Formula	System	Functional	Remark	Binding energy per atom relative to free atoms (positive = bound) [eV]
cluster of 2 Nb atoms on freestanding single-layer MoS2 with one S vacancy per 16 top-layer S sites	most stable structure located, not reacted with the substrate	GGA-PBEsol	the same calculation in r2SCAN+rVV10 missed its lab check; rests on an intact structure that is metastable against reacting with the surface; the program warned about an electronic state; the flat form isn't level	5.96